First-principles data

[HSE06] monoclinic ErK3O3 in C2/m (remark: 4f levels left out): computed VBM–CBM gap = 3.70 eV
[PBE] cubic ZnMgLi2 in F-43m: V/N = 17.5 Å3/atom
[r2SCAN] rhombohedral ThMnBr6 in R3: ρ = 4.50 g cm⁻³, formation energy ΔEcp relative to the most competing phases = 21 meV atom⁻¹, cohesive energy = 3.83 eV atom⁻¹
[r2SCAN] tetragonal TcBaSbF in P4/nmm (remark: the magnetic order is undecided): maximum local magnetic moment = 1.06 μB, volume magnetization μ0M = 0.13 T, abs((N_↑ − N_↓)/(N_↑ + N_↓)) at EF = 12 %, min(E_non-FM) − EFM = 0.0 meV per magnetic atom
[r2SCAN] orthorhombic CuRbF4 in Cmcm: maximum local magnetic moment = 1.06 μB, volume magnetization μ0M = 0.00 T, min(E_non-FM) − EFM = -281 meV per magnetic atom
[r2SCAN] NaCdF3 in P-31c: total magnetic moment per atom = 0.00 μB per atom
[r2SCAN] Sr3PbNiO6 in R-3c: V/N = 14.0 Å3/atom
[r²SCAN+rVV10] monoclinic RhTe3 in P21/c: V/N = 25.3 Å3/atom